| formula | space group | case | method | remark | result |
|---|---|---|---|---|---|
| Fe2Ga2O5 | P-3m1 | spins ferromagnetic | HSE06 | - | DOS within ~0.4 eV of E_F 0.135 states/eV per atom; electron spin polarization in an energy window around E_F -88.17 %; maximum spin magnetic moment on a single atom 3.646 μ_B |
| Li5MnPt6 | Immm | without spin polarization | optPBE-vdW | - | DOS within ~0.4 eV of E_F 0.730 states/eV per atom |
| Pt3Ir2CuAl6 | Cmmm | on the lattice of Pt3Ni2CuAl6 | PBEsol | - | DOS within ~0.4 eV of E_F 0.304 states/eV per atom |
| Sn2In2Te5 | P3m1 | P3m1 site ordering, fraction of unlike pairs = 36% | LDA | - | DOS within ~0.4 eV of E_F 0.347 states/eV per atom |
| MgGa2Se4 | R3m | - | PBEsol | - | DOS within ~0.4 eV of E_F 0.323 states/eV per atom |
| Zr8Fe3Pt | C222 | - | LAK | - | DOS within ~0.4 eV of E_F 0.893 states/eV per atom |
| NbPdSi | Pnma | +2% uniaxial strain along [100], other dimensions held | HSE06 | - | DOS within ~0.4 eV of E_F 0.420 states/eV per atom; E_strained − E_unstrained 5.388 meV per atom; applied uniaxial stress (σ > 0 for tension) 5.665 GPa |
| Ti3Nb3CN5 | P3m1 | on the lattice of Ti3Cr3CN5 | PBEsol | - | DOS within ~0.4 eV of E_F 0.376 states/eV per atom |
| VFeNi4 | Cmmm | lattice parameters set to VFePd4 values | MGGAC | - | DOS within ~0.4 eV of E_F 1.093 states/eV per atom; electron spin polarization in an energy window around E_F 9.31 %; maximum spin magnetic moment on a single atom 3.333 μ_B |
| FeRh2Al | P4/mmm | uud state | PBEsol | - | DOS within ~0.4 eV of E_F 0.856 states/eV per atom; electron spin polarization in an energy window around E_F -24.89 %; maximum spin magnetic moment on a single atom 3.181 μ_B; energy referenced to the calculation started from parallel spins 90.50 meV per Fe atom |
| Cu3AsS4 | Amm2 | - | PBEsol | doubtful: it relaxed to a cell whose proportions differ from the given one's by over 8% | DOS within ~0.4 eV of E_F 0.523 states/eV per atom; energy per atom referenced to the I-42m atomic arrangement 70.48 meV per atom |
| Mo3Si4C7 | R3m | under an applied pressure of 5 GPa | PBEsol | doubtful: the average over energy may be far from the value at the Fermi level itself, and can even change the other way | DOS within ~0.4 eV of E_F 0.352 states/eV per atom |